DFT results

With BLYP, we obtain for Na<sub>2</sub>VF<sub>6</sub> (P-3m1, trigonal) a density of states within about 0.2 eV of the Fermi level of 0.678 states/eV per atom, a spin polarisation near the Fermi level of 100 % and a largest spin moment on one atom of 0.786 μB.
With r2SCAN, we obtain for divanadium pentasulfide (I4/mmm, tetragonal) (at 1.5 GPa) a density of states within about 0.2 eV of the Fermi level of 0.609 states/eV per atom.